{"formula": "surface reaction CCCCC_ads → CCC_ads + C2_ads on Al3Ti(110), Al termination", "xc": "rev-vdW-DF2", "remark": "this method missed its lab check", "activation energy from the adsorbed reactant [eV]": 1.09}
{"formula": "cleavage of adsorbed SiHF2 into adsorbed SiHF and one F adatom on the Si-terminated (021) face of TiSi2 in the C49 structure (lattice constants ordered a < c < b)", "xc": "optB88-vdW//rev-vdW-DF2", "remark": "the same calculation in rev-vdW-DF2 missed its lab check", "activation energy from the adsorbed reactant [eV]": 0.76}
{"formula": "the reaction CH3CCH* → CH3CC* + H* on Mo(110)", "xc": "rev-vdW-DF2", "remark": "this method missed its lab check", "activation energy from the adsorbed reactant [eV]": 1.07, "ETS − E(gas-phase reactant) [eV]": -2.96}
{"formula": "decomposition of adsorbed HCOOH to adsorbed HCO and adsorbed OH on the Ru(10-15) surface", "xc": "RPBE//rev-vdW-DF2", "activation energy from the adsorbed reactant [eV]": 0.43, "ETS − E(gas-phase reactant) [eV]": -0.10}
{"formula": "the reaction CH2N* → CH2* + N* on Si-terminated tetragonal MoSi2(112)", "xc": "r²SCAN+rVV10//rev-vdW-DF2", "remark": "the same calculation in rev-vdW-DF2 missed its lab check; the surface itself rearranges", "activation energy from the adsorbed reactant [eV]": 0.90}
{"formula": "the reaction SiH3SiHSiH3* → SiH3SiH* + SiH3* on Si-terminated PtSi(011) (axes b < a < c)", "xc": "optB88-vdW//rev-vdW-DF2", "remark": "the same calculation in rev-vdW-DF2 missed its lab check; an earlier saddle may be higher", "activation energy from the adsorbed reactant [eV]": 0.77}
{"formula": "decomposition of adsorbed Al(CH3CH(CH2)CH3)Cl to adsorbed AlCl and CH3CH(CH2)CH3 on the Al/Co termination of CoAl(110)", "xc": "r²SCAN+rVV10//rev-vdW-DF2", "remark": "the same calculation in rev-vdW-DF2 missed its lab check; the slab's lower magnetic state isn't used", "activation energy from the adsorbed reactant [eV]": 0.42}
{"formula": "reaction Ta(N(CH3)2)4(NH2)* → Ta(HN(CH3)2)(N(CH3)2)3(NH)* on N-terminated ε-TaN(10-11)", "xc": "rev-vdW-DF2", "remark": "this method missed its lab check", "activation energy from the adsorbed reactant [eV]": 1.04}
{"formula": "elementary step RhCl(CO)* → RhCl* + CO* on Rh(111) at an O precoverage of 7.9 nm⁻²", "case": "1.01 nm² cell", "xc": "rev-vdW-DF2", "remark": "this method missed its lab check on clean surfaces' barriers; the layer rearranges into a higher form than its reference, and a lower one may exist; the barrier may be too high, as the path starts above the reactants' lowest state; the search may have missed a lower arrangement of the layer", "activation energy from the adsorbed reactant [eV]": 1.00, "reverse barrier referenced to the products adsorbed separately [eV]": 0.73}
{"formula": "BHF* → BF* + H* on Ir(211)", "xc": "RPBE//rev-vdW-DF2", "remark": "the saddle is mainly another motion than the bond's breaking", "activation energy from the adsorbed reactant [eV]": 0.02}
{"formula": "reaction SiH3N(C(CH3)(NCH3))(CH3)* → Me-amd* + SiH3* on Sc/Si-terminated ScSi(010) (axes c < a < b)", "case": "Me-amd: N,N'-dimethylacetamidinate", "xc": "rev-vdW-DF2", "remark": "this method missed its lab check; it probably has a faster way to split", "activation energy from the adsorbed reactant [eV]": 0.16, "ETS − E(gas-phase reactant) [eV]": -2.20}
{"formula": "decomposition of adsorbed CH3C(CH)CH2 to adsorbed CH3CCH2 and adsorbed CH on N/Ti-terminated TiN(100)", "xc": "RPBE//rev-vdW-DF2", "activation energy from the adsorbed reactant [eV]": 1.97}